- LuMn<sub>2</sub>O<sub>5</sub> (Pbam, #55): r2SCAN+U nearest-neighbour bond length d(Mn–O) 1.86 Å, nearest-neighbour bond length d(Lu–O) 2.29 Å
- ZrMnZn<sub>11</sub> (C2/m, #12): r2SCAN Zn–Zn nearest-neighbor distance 2.52 Å, nearest-neighbour bond length d(Mn–Zn) 2.54 Å, nearest-neighbour bond length d(Zr–Zn) 3.01 Å
- Ti<sub>2</sub>NbGe (P4/mmm, #123): r2SCAN nearest-neighbour bond length d(Ti–Ge) 2.77 Å, nearest-neighbour bond length d(Ti–Nb) 2.77 Å
- RbTaWO<sub>6</sub> (Imma, #74): r2SCAN nearest-neighbour bond length d(W–O) 1.90 Å, nearest-neighbour bond length d(Ta–O) 1.96 Å, nearest-neighbour bond length d(Rb–O) 3.12 Å